Computed values

formula & space group & case & method & remark & result \\
\hline
rhombohedral potassium niobium oxide & - & substitutional silver impurity at the niobium site, 1 in 7 & DD-PBE0 & - & theoretical max. energy gap near E$_F$ 1.935 eV; theoretical ε(lowest unoccupied) − ε(highest occupied) 1.809 eV \\
trigonal Al$_3$Ge$_2$Sc$_3$Zn & P31m, no. 157 & substitutional gallium impurity at the germanium site, 1 in 6 & r2SCAN+SOC & - & electronic DOS in a window of about ±0.4 eV centered on the Fermi energy 0.448 states/eV per atom \\
tetragonal As$_4$GaIn$_4$N & I-4, no. 82 & - & HSE06 hybrid DFT & - & theoretical E$_g$ (direct) 0.367 eV \\
cubic CrGa$_6$La$_2$ & Fm-3m, no. 225 & - & r2SCAN meta-GGA & not the ground state & unit-cell edge length a 9.067 Å; mass per unit volume 6.668 g/cm³; average nearest-neighbour interatomic distance 2.759 Å; shortest interatomic distance d$_{min}$ 2.625 Å \\
Au$_2$MnZn & - & slab cut parallel to the (110) plane, about 9 Å thick, with Pt for the outermost Au & DFT (PBEsol) & - & average nearest-neighbour interatomic distance 2.627 Å; geometric thickness (center to center of the outermost atoms) 6.796 Å; nearest-neighbour distance from a substitution site to the rest of the slab 2.544 Å \\
cubic BiO$_6$SnSr$_2$ & Fm-3m, no. 225 & - & r2SCAN meta-GGA & - & electronic DOS in a window of about ±0.4 eV centered on the Fermi energy 0.105 states/eV per atom \\
cubic Cr$_2$Rh & Fd-3m, no. 227 & substitutional gold impurity at the rhodium site, 1 in 8 & r2SCAN-L & - & electronic DOS in a window of about ±0.4 eV centered on the Fermi energy 0.936 states/eV per atom \\
tetragonal KSe$_2$Tl & I4/mcm, no. 140 & - & HSE06 hybrid DFT & - & unit-cell edge length a 8.209 Å; c 7.138 Å; mass per unit volume 5.543 g/cm³; average nearest-neighbour interatomic distance 2.892 Å; shortest interatomic distance d$_{min}$ 2.681 Å \\
cubic FeIr$_7$ & Fm-3m, no. 225 & neutral vacancy on the iridium sublattice (site 1 of 3), 32-atom cell & HSE12s & - & electronic DOS in a window of about ±0.4 eV centered on the Fermi energy 0.590 states/eV per atom; spin polarization ratio near the Fermi energy 0.78 %; largest single-site spin moment (m$_{max}$) 3.941 μB \\
Ag2Al2TeSe3 & Fmm2 & - & DFT (PBEsol) & - & average volume per atom 25.4 Å³ per atom \\
Ca3Mg4Y2 & - & (0001) film, about 10 Å thick (on the ordered crystal's own axes), with Ba for the outermost Ca & DFT (PBEsol) & - & theoretical energy band gap 0.00 eV \\
rhombohedral CdCN$_2$ (cadmium cyanamide) & R-3m, no. 166 & (10-10) face, 5.1 Å film & DFT (PBEsol) & - & specific surface energy 0.95 J m-2 \\
tetragonal Ge$_{11}$Si & P-4m2, no. 115 & neutral vacancy on the germanium sublattice (site 5 of 6), 48-atom cell, Ge-rich & DFT (PBEsol) & - & defect formation enthalpy ΔH$_f$ 2.18 eV \\
tetragonal GaIr$_2$Ni$_4$Si & P-4m2, no. 115 & substitutional antimony impurity at the silicon site, 1 in 4 & DFT (PBEsol) & doubtful & net spin magnetization integrated over the cell 4.752 μB \\
rhombohedral HfN$_4$SrZr$_2$ & R3m, no. 160 & neutral vacancy on the strontium sublattice, 32-atom cell & r2SCAN+SOC & - & electronic DOS in a window of about ±0.4 eV centered on the Fermi energy 0.212 states/eV per atom \\
monoclinic In$_2$Zn$_4$Zr$_3$ & C2/m, no. 12 & (110) face, 7.9 Å film & DFT-LDA & - & theoretical energy band gap 0.00 eV \\
monoclinic BC$_5$Si$_4$Ti$_{10}$ & P2/m, no. 10 & - & DFT (PBEsol) & - & average volume per atom 12.3 Å³ per atom \\
rhombohedral GeSeSnTe & R3m, no. 160 & - & DFT (PBEsol) & - & unit-cell edge length a 4.179 Å; c 20.92 Å; mass per unit volume 6.264 g/cm³; average nearest-neighbour interatomic distance 2.853 Å; shortest interatomic distance d$_{min}$ 2.851 Å \\
triclinic HKSn & P-1, no. 2 & - & r2SCAN meta-GGA & - & unit-cell edge length a 4.609 Å; b-axis length 5.448 Å; c 7.148 Å \\
Zr3Ti2N5 & I4/mmm & - & HSE06 hybrid DFT & doubtful: it includes the strain energy of another functional's geometry & formation energy -1.77 eV per atom \\
tetragonal HfGeO$_4$ (hafnium germanate) & I4$_1$/a, no. 88 & substitutional bromine impurity at the oxygen site, 1 in 16 & r2SCAN+D3(BJ)-ATM & doubtful: it includes the strain energy of another functional's geometry & substitution energy E$_{sub}$ 7.30 eV \\
Rh3Si & I4/mcm & Al substituting for Si, 1 in 8 & MS-B86bl & doubtful: it includes the strain energy of another functional's geometry & substitution energy E$_{sub}$ 0.25 eV \\
Hf3Ti2W & Cmmm & - & r2SCAN meta-GGA & - & average distance between Hf and its 12 nearest neighbours 3.059 Å \\
Mg3BN3 & P4/mmm & (110) surface, 6.5 Å film & HSE12s & doubtful: it includes the strain energy of another functional's geometry & specific surface energy 0.80 J m-2 \\
orthorhombic Ba$_3$Ge$_2$Mg & Ibam, no. 72 & (010) face, 23.0 Å film & HSE06 hybrid DFT & - & ionisation energy 2.14 eV \\
monoclinic Sc$_2$Se$_3$ (scandium(III) selenide) & P2$_1$/m, no. 11 & (010) face, 9.5 Å film & mBEEF & doubtful: it includes the strain energy of another functional's geometry & specific surface energy 0.69 J m-2 \\
monoclinic Au$_4$Cu$_2$Zn$_3$ & C2/m, no. 12 & (001) face, 11.8 Å film & PET-OMAD-S (machine-learned potential) & - & specific surface energy 0.97 J m-2 \\
RuPtZnAl & F-43m & (110) surface, 12.7 Å film & PET-MAD-S 1.6 (machine-learned potential) & - & specific surface energy 1.99 J m-2 \\
monoclinic AuNi$_6$Zn$_5$ & P2/m, no. 10 & (001) face, 12.5 Å film & vdW-DF-cx & - & theoretical energy band gap 0.00 eV \\
Ga4Al4N5As3 & Cm & neutral Al vacancy (next to 4 N), 32-atom cell, from the pure elements & DFT (PBEsol) & doubtful: a label or description may not fit the structure that was computed & defect formation enthalpy ΔH$_f$ 0.49 eV \\
monoclinic Ag$_2$Al$_2$Cd$_3$HgS$_8$ & Pm, no. 6 & - & r2SCAN meta-GGA & - & formation energy -0.72 eV per atom \\
tetragonal MoPdPt$_6$ & P4/mmm, no. 123 & neutral palladium on the molybdenum site, 32-atom cell, from the pure elements & MS-PBEl & doubtful: it includes the strain energy of another functional's geometry & defect formation enthalpy ΔH$_f$ 1.09 eV \\